DFT results

| compound | space group | theory | result |
|---|---|---|---|
| Ga2FeZr6 | P-62m | r2SCAN | bulk modulus 104 GPa |
| AlTi3H3 | Pm-3n | r2SCAN | volume 11 Å³ per atom |